gas-phase dissociation ZrCl3(Me-amd)⁻ → ZrCl2(Me-amd)⁻ + Cl, Me-amd: N,N'-dimethylacetamidinato by ωB97M-V//ωB97X-D3(BJ) (remark: not checked against measurements; a ground state's spin is unsure) => dissociation energy at 0 K 5.25 eV